First-principles data

formula & symmetry & case & functional & result \\
\hline
rhombohedral Ag2 Cr3 S8 Sb1 & R-3m, #166 & - & HSE06 & calculated band gap 0.39 eV \\
monoclinic Fe1 Li4 Ni1 O6 & C2, #5 & - & r2SCAN+U shifted to the HSE06 gap & refractive index at 589 nm (perpendicular to the ab plane) 2.46; refractive index at 589 nm (along b) 2.72; refractive index at 589 nm (along a) 2.75 \\
orthorhombic C1 Sb1 Sc3 & Cmcm, #63 & 121Sb Mössbauer spectroscopy & r2SCAN & isomer shift against InSb (Sb) 1.15 mm/s; quadrupole coupling (Sb) -6.14 mm/s; field gradient Vzz (Sb) 14.0 ×10²¹ V/m²; field gradient's asymmetry (Sb) 0.49 \\
ThCo2Ge2 & I4/mmm & - & r2SCAN & unscreened plasma energy of free electrons 4.37 eV; least unscreened plasma energy over polarisations 3.89 eV; lowest plasmon 16.41 eV; sunlight absorbed by an opaque piece 52 %; daylight through a 10 nm film 31 %; width of hyperbolic range 0.00 eV \\
tetragonal As1 La1 Ni1 O1 & P4/nmm, #129 & - & r2SCAN & interband ε2 (0.5 eV) 2.6; interband ε2 (0.75 eV) 0.86; interband ε2 (1 eV) 0.82; interband ε2 (1.25 eV) 0.62; interband ε2 (1.5 eV) 4.0; interband ε2 (2 eV) 6.2 \\
rhombohedral Bi1 K4 O8 Y3 & R-3m, #166 & - & r2SCAN & distance to the next valence band 1.23 eV \\
trigonal Cl6 Na1 Pb1 Rb1 & P312, #149 & - & r2SCAN+rVV10 & distance to the next valence band 0.00 eV \\
monoclinic Bi1 Mn1 O5 P1 & P21/c, #14 & - & r2SCAN+U & mean Bader basin volume (Bi) 19.7 Å³; mean Bader basin volume (Mn) 10.4 Å³; mean Bader basin volume (P) 2.8 Å³; mean Bader basin volume (O) 15.0 Å³ \\